Q: What does HSE12s give for the (010) surface of TlI3 [Pnma] (12.4 Å film)?
A: The calculated band-gap energy is 2.57 eV.

Q: What does r²SCAN give for the CoCrTi₂ (110) surface [#225] (4.2 Å slab) (remark: doubtful)?
A: The surface formation energy is 1.94 J m-2.

Q: What does r²SCAN give for the full-Heusler AuBa₂Sb (110) surface (11.5 Å slab)?
A: The surface formation energy is 0.49 J m-2.

Task: estimate the PET-OMat-S (machine-learned potential) result for Cd₃ZnAg₄Sc₈ [#42].
Answer: volume 20.9 Å3/atom

Q: What does HSE06+D3 give for Ge₂Ga₂Bi₂SeS [#6]?
A: The volume is 28.1 Å3/atom.

Q: What does HSE06 give for the CdZn₂Te₃ (100) surface [#36] (19.7 Å slab)?
A: The avg. NN distance rNN is 2.664 Å, the height difference between the highest and lowest nuclei in the film is 18.27 Å and the closest atom–atom distance is 2.577 Å.

Q: What does r²SCAN give for the AuCuCs₂I₆ (100) surface [#139] (16.1 Å slab)?
A: The surface formation energy is 0.10 J m-2.

Task: estimate the PBEsol result for the PdCo₆Fe (112̄0) surface [#156] (3.8 Å slab).
Answer: average DOS within approximately ±0.2 eV of the Fermi level 1.216 states/eV per atom, spin polarization P close to the Fermi level -67.34 % and maximum local spin moment 2.942 μB

Task: estimate the r²SCAN result for nitrogen at the carbon position (site 3 of 3) in NbHf₄C₅ [#166] (substitution level 1/20).
Answer: average DOS within approximately ±0.4 eV of the Fermi level 0.197 states/eV per atom

Q: What does mTASK give for Hf3NbTi2C6 [C2/m]?
A: The average DOS within approximately ±0.4 eV of the Fermi level is 0.157 states/eV per atom.

Q: What does r²SCAN give for the (100) surface of Ba4AsBr5 [Immm] (4.9 Å film)?
A: The avg. NN distance rNN is 3.120 Å, the height difference between the highest and lowest nuclei in the film is 2.928 Å and the closest atom–atom distance is 2.956 Å.

Q: What does r²SCAN give for Sb substituting for Bi (5-fold site) in SrPd2Bi2 [P-1] (1 in 12)?
A: The ΔE_sub is -0.60 eV.

Q: What does r²SCAN give for a neutral indium vacancy (next to 6 As) in In₃PAs₂ [#164] (24-atom supercell, elemental reference states) (remark: doubtful: it includes the strain energy of another functional's geometry)?
A: The energy of formation is 2.16 eV.

Q: What does optB88-vdW give for neutral platinum on the aluminum site in AlPtCa [#57] (supercell of 24 atoms)?
A: The average DOS within approximately ±0.4 eV of the Fermi level is 0.438 states/eV per atom.

Q: What does GLLB-SC give for ScGa₃Y₂N₆ [#5]?
A: The CBM effective mass is 0.24 m_e.

Task: estimate the sX-LDA result for the LuFrS₂ (112̄0) surface [#166] (4.0 Å slab).
Answer: calculated minimum vertical band gap 3.191 eV